Calculated properties

rutile GeO2 (space group P42/mnm), Cd on Ge's site, charge -1, spin 1/2, about D2h symmetry, nucleus: Ge with 6 O at 1.83 to 1.93 Å, 2.92 Å from the atom with the most spin, mean of 2 alike
functional: HSE06
quadrupole coupling eQVzz/h of ⁷³Ge: -29.2 MHz
field-gradient asymmetry η: 0.20
net spin on the atom (in its Voronoi cell): -0.003 electrons
net s spin on the atom (in its PAW sphere): -0.003 electrons
net p spin on the atom (in its PAW sphere): -0.002 electrons

cubic Y2O3 (space group Ia-3), Ge on Y's site next to interstitial H, charge +1, spin 1/2, on the Y site with 6 O at a mean 2.28 Å, about C1 symmetry, nucleus: Ge with 3 O at 1.81 to 1.85 Å, part of the defect and with the most spin
functional: HSE06
remark: this charge is never the stable one
quadrupole coupling eQVzz/h of ⁷³Ge: -21.1 MHz
field-gradient asymmetry η: 0.83
net spin on the atom (in its Voronoi cell): 0.346 electrons
net s spin on the atom (in its PAW sphere): 0.172 electrons
net p spin on the atom (in its PAW sphere): 0.148 electrons
net d spin on the atom (in its PAW sphere): 0.010 electrons

monoclinic ZrO2 (space group P21/c), Ge on Zr's site next to Ge on Zr's site, charge -1, spin 1/2, about C1 symmetry, nucleus: Ge with 5 O at 1.85 to 1.97 Å, part of the defect, 4.15 Å from the atom with the most spin
functional: PBEsol on HSE06 geometries
remark: this charge is never the stable one
quadrupole coupling eQVzz/h of ⁷³Ge: -24.4 MHz
net spin on the atom (in its Voronoi cell): 0.002 electrons